Calculated properties

## PuFeTl2O8 (space group P-1, triclinic)
r2SCAN results
electron effective mass for density of states calculations: 0.39 m_0
300 K effective density of conduction-band states N_C: 6e+18 per cm³
ΔE to next CB (same spin): 0.80 eV
energy separation to the opposite-spin conduction band minimum: 0.54 eV
hole effective mass: 4.4 m_0
density of states effective mass of holes: 4.8 m_0

## BiInNi2Ti2 (space group I-42d, tetragonal)
r2SCAN results
electron effective mass for density of states calculations: 2.0 m_0
300 K effective density of conduction-band states N_C: 7.1e+19 per cm³
energy of the next conduction band above the lowest one: 0.00 eV
hole effective mass: 1.3 m_0
density of states effective mass of holes: 4.1 m_0
valence band effective density of states N_v at room temperature: 2.1e+20 per cm³